## RuSbAs(011) surface (Pmn21, #31), outermost layer Sb, subsurface Sb and Ru, from the bulk band edges
r²SCAN results
ionization potential: 4.56 eV

## monoclinic HfO2 (P21/c), Ca on Hf's site next to Ti on Hf's site
HSE results
remark: the host may rearrange around Ca_Hf–Ti_Hf(+1); the host may rearrange around Ca_Hf(0)
binding energy (positive if they attract) (Ca_Hf(0) + Ti_Hf(+1) → Ca_Hf–Ti_Hf(+1)): 0.53 eV

## GaAl3N4 (Pm), Ho on Ga's site
r2SCAN with HSE06 band edges results
unpaired electrons outside 4f shells (charge +1): 1
unpaired electrons outside 4f shells (charge 0): 0.00

## Sr2Ti6O13 (C2/m)
r2SCAN+U results
formation energy: -3.33 eV/atom

## CaSn2F6 (P-1, #2)
r2SCAN+rVV10 results
layer ionisation energy: 6.18 eV
layer electron affinity: 1.84 eV
layer thickness between outermost nuclei: 7.05 Å
layer spacing in the crystal: 9.27 Å
shortest contact between layers: 2.60 Å

## Sc6PTe3Se2(10-1) surface (C2/m, #12), outermost layer Sc, subsurface 2 Sc
r²SCAN results
outer atoms move out from slab middle (Sc): -0.46 Å

## olivine-type Mg2SiSe4, Se antisite on the Si site (SeSi), at the allowed chemical potentials that minimize its formation energy
r2SCAN with HSE06 band edges results
formation energy with Fermi level at valence band top (charge +2): 0.97 eV
formation energy with Fermi level at valence band top (charge +1): 1.11 eV
formation energy with Fermi level at valence band top (charge 0): 1.78 eV
formation energy with Fermi level at valence band top (charge -1): 3.47 eV
formation energy with Fermi level at valence band top (charge -2): 5.51 eV
formation energy with Fermi level at valence band top (charge -3): 8.60 eV

## AgCuZnGeTe4(001) surface (I-4, #82), outermost layer half a layer of AgCu, subsurface 2 Te
r2SCAN+rVV10 results
mean surface energy: 0.59 J/m²
mean tensile surface stress averaged over directions: 0.2 N/m

## α-aluminum oxide, C dopant on an Al site (CAl)
r²SCAN results
transition level above valence band (+3/+2): -0.33 eV
transition level above valence band (+2/+1): 0.00 eV
transition level above valence band (+1/0): 3.79 eV
transition level above valence band (0/-1): 4.30 eV

## Na8Ga2O7 (P21/c, #14), Si dopant on a Ga site (SiGa), lattice site 4e (0.41, 0.2, 0.23), growth environment where the defect forms most readily
r2SCAN with HSE06 band edges results
formation energy with Fermi level at valence band top (charge +1): -2.71 eV
formation energy with Fermi level at valence band top (charge 0): 1.19 eV
formation energy with Fermi level at valence band top (charge -1): 5.94 eV

## GaAlSb2 (P-4m2, #115), Mg dopant on a Ga site (MgGa)
r2SCAN+rVV10 with HSE06 band edges results
transition level above valence band (0/-1): 0.02 eV
transition level below conduction band (0/-1): 1.08 eV

## LiCa3OsO6(11-20) surface (R-3c, #167), outermost layer Ca2O2, subsurface Ca
r²SCAN results
surface energy: 1.12 J/m2

## Cu3In2GaSe6 (C2, #5), vacancy on the Ga sublattice (VGa), at the allowed chemical potentials that minimize its formation energy
r2SCAN with HSE06 band edges results
formation energy with Fermi level in mid gap: 1.94 eV

## HZO (Pc, #7), vacancy–La defect pair (VO–LaZr), ordered alloy
PBE0 results
metastable transition level above valence band (-1/-2): 5.64 eV
metastable transition level above valence band (-2/-3): 5.57 eV

## wurtzite GaN (P63mc), In on Ga's site next to interstitial Be
HSE results
binding energy (positive if they attract) (Fermi level at the valence band's top): 0.30 eV
binding energy (positive if they attract) (Fermi level at mid-gap): 0.30 eV
binding energy (positive if they attract) (Fermi level at the conduction band's bottom): 0.30 eV
binding energy (positive if they attract) (between neutral defects): 0.30 eV

## RuPdAl2(001) surface (P4/mmm, #123), outermost layer half a layer of Pd, subsurface Al
r²SCAN results
outer atoms move out from slab middle (Pd): -0.18 Å

## Zr3TiO8 (I-42m), interstitial O, in the growth that favours it most
r2SCAN with HSE06 band edges results
remark: further charges may be stable
formation energy with Fermi level at valence band top (charge 0): 2.91 eV
formation energy with Fermi level at valence band top (charge -1): 5.52 eV
formation energy with Fermi level at valence band top (charge -2): 7.77 eV

## Be4Te3Se (P-4m2, #115), vacancy on the Be sublattice (VBe), 2g site at (0, 0.5, 0.61)
r2SCAN with HSE06 band edges results
remark: further charges may be stable
unpaired electrons (charge -1): 1
unpaired electrons (charge -2): 0.00

## calcium gallate (P21/c, #14), Mg dopant on a Ga site (MgGa), on the 4e position, fractional coordinates 0.24, 0.06, 0.37
r2SCAN with HSE06 band edges results
emission width at 300 K (electron capture at charge 0): 0.61 eV

## Y5Mg4Pd(101) surface (P4/mmm, #123), outermost layer YMg, subsurface YMg and YPd
r²SCAN results
work function: 3.17 eV

## wurtzite magnesium telluride
r2SCAN+rVV10 with HSE06 band edges results
p type limit above valence band: 0.22 eV
n type limit below conduction band: 0.03 eV

## ZnSn0.125Ge0.875P2 (I-42d), random alloy
HSE results
gaps to the conduction edge at other points (zone-boundary point k = (0.5, 0.5, 0)): 1.99 eV
gaps to the conduction edge at other points (near k = (0, 0, 0.66)): 2.12 eV

## PbSb2O6-type calcium metaantimonate (P-31m, #162), vacancy on the O sublattice (VO)
r2SCAN with HSE06 band edges results
unpaired electrons (charge +2): 0.00
unpaired electrons (charge +1): 1
unpaired electrons (charge 0): 0.00
unpaired electrons (charge -1): 1

## SnxPt1−xO2 (x = 0.5) (P42/mnm, #136), substitutionally disordered alloy
r²SCAN results
remark: The cell didn't keep the structure that is given, since the atoms of one kind of site moved 0.13 Å together, so its values are those of a distorted form
mixing energy: -0.3 meV/atom
interaction parameter: -0.004 eV per shared site
net spin moment: 0.00 μB/atom
density: 9.13 g/cm³
volume above Vegard's law: -0.2 %